{"compound": "amorphous La2Hf2O7", "system": "reaction La-O + NH3 → La-NH2 + H-O of one molecule with one La-O bond, at one 2.55 Å bond picked as typical, with the attacked La bonded to 8 O, and the leaving O to 1 Hf and 3 La at angles of 101°, 111° and 115° to the bond", "method": "transition-state theory on r2SCAN+rVV10", "remark": "not checked against measurements; a learned potential made the glass; other bonds change too; the search is unsure in glasses with a metal; the attacked bond doesn't fully break; a higher saddle may lie on the way; no tunnelling or back reaction", "log₁₀ k (k in s⁻¹, from the reactant complex, 400 °C)": 12.7, "log₁₀ k (k in s⁻¹, from the reactant complex, 900 °C)": 12.9}
{"compound": "ZnSnO₃ in the amorphous state", "system": "reaction Zn-O + NH3 → Zn-NH2 + H-O of one molecule with one Zn-O bond, at one 1.96 Å bond picked for a low product, with the attacked Zn bonded to 4 O, and the leaving O to 3 Zn and 1 Sn at angles of 98°, 109° and 148° to the bond", "method": "transition-state theory on r2SCAN+rVV10", "remark": "not checked against measurements; a learned potential made the glass; other bonds change too; may be several orders of magnitude too high; the search is unsure in glasses with a metal; includes the molecule's move from another atom, where it may react more easily; the attacked bond doesn't fully break; no tunnelling or back reaction", "log₁₀ k (k in s⁻¹, from the reactant complex, 25 °C)": -4.5}
{"compound": "inward F diffusion at Mo(111)", "system": "weakest-bound atom of a 5.8 atoms/nm² F adlayer (3 per supercell), from its preferred adsorption site to its preferred subsurface site in the top 2.15 Å, others still adsorbed", "method": "rev-vdW-DF2 + harmonic transition-state theory", "remark": "not checked against measurements; metastable, as a structure with another adatom moved lies lower; a lower route may have been missed", "base-10 logarithm of the rate constant in s⁻¹ at 200 °C": -47.0, "base-10 logarithm of the rate constant in s⁻¹ at 300 °C": -36.7, "base-10 logarithm of the rate constant in s⁻¹ at 400 °C": -29.4}
{"compound": "inward diffusion of O at the Ir(100) surface", "system": "1.7 O atoms/nm², from its most stable site on the surface to that up to 2.15 Å deep", "method": "RPBE + harmonic transition-state theory on rescaled rev-vdW-DF2 geometries and vibrations", "remark": "the same calculation in rev-vdW-DF2 missed its lab check; the real surface reconstructs, unlike this one", "base-10 logarithm of the rate constant in s⁻¹ at 200 °C": -23.9, "base-10 logarithm of the rate constant in s⁻¹ at 300 °C": -17.5, "base-10 logarithm of the rate constant in s⁻¹ at 400 °C": -13.1}